First-principles data

- vacuum-separated Hf₀.₅Zr₀.₅O₂ (010) slab containing 3 cation layers and constructed from the monoclinic structure (space group P21/c), layered order with Hf and Zr each on every other plane, no surface passivation: one-shot HSE06 on r²SCAN+rVV10 orbitals and geometries (remark: not checked against measurements; it may have no barrier to the lower form; only metastable; the k-mesh can miss a band edge) electron affinity (EA) from the bulk conduction band minimum, higher-vacuum-level face 3.16 eV, E_vac − E_CBM(bulk) at the face with the lower vacuum level 2.79 eV
- vacuum-separated HfO₂ (001) slab containing 4 cation layers and constructed from the monoclinic structure (space group P21/c), no adsorbates: one-shot HSE06 on r²SCAN+rVV10 orbitals and geometries (remark: not checked against measurements; the k-mesh can miss a band edge) electron affinity from the bulk CBM, averaged over both surfaces 2.79 eV
- Pca2_1 ZrO₂ (111) slab in vacuum (8 cation layers), c-axis polarization, 4 H₂O added to each side of the slab, in-plane cell area 46 Å²: one-shot HSE06 on r²SCAN+rVV10 orbitals and geometries (remark: not checked against measurements; some molecules are loosely bound and turn easily; sensitive to the arrangement of H; the k-mesh can miss a band edge) electron affinity from the bulk CBM at the positive polar surface -0.24 eV, χ (bulk CBM, P⁻ surface) 3.98 eV
- 3-cation-layer rutile (P42/mnm) TiO₂(100) slab in vacuum, no adsorbates: HSE06 on r²SCAN+rVV10 geometries (remark: not checked against measurements; the k-mesh can miss a band edge) electron affinity from the bulk CBM, averaged over both surfaces 5.15 eV
- free-standing (01-11) film of 6 cation layers cut from hexagonal (P-3m1) La2O3, 3.9 × 3.9 × 6.1 Å cell setting, 2×1 lateral supercell, uptake of 3 HCl per 55 Å² of each surface: one-shot HSE06 on r²SCAN+rVV10 orbitals and geometries (remark: not checked against measurements; sensitive to the arrangement of H; the k-mesh can miss a band edge) electron affinity (EA) from the bulk conduction band minimum, higher-vacuum-level face 2.73 eV, E_vac − E_CBM(bulk) at the face with the lower vacuum level 2.68 eV
- substrate-free film with 6 layers of cations cut parallel to (2̄01) from a theta-phase Al₂O₃ crystal (C2/m), indices defined for lattice constants 11.8, 2.9, 5.6 Å, nothing adsorbed: one-shot HSE06 on r²SCAN+rVV10 orbitals and geometries (remark: not checked against measurements; the k-mesh can miss a band edge) electron affinity from the bulk CBM, averaged over both surfaces 2.54 eV
- 6-cation-layer rutile (P42/mnm) GeO₂(001) slab in vacuum, no adsorbates: HSE06 on r²SCAN+rVV10 geometries (remark: not checked against measurements; the k-mesh can miss a band edge) electron affinity from the bulk CBM, averaged over both surfaces 4.44 eV
- 6-cation-layer rutile (P42/mnm) SnO₂(101) slab in vacuum, HF uptake: 1 per 27 Å² per face: r²SCAN+rVV10 (remark: not checked against measurements; sensitive to the arrangement of H; the k-mesh can miss a band edge) electron affinity from the bulk CBM, averaged over both surfaces 6.62 eV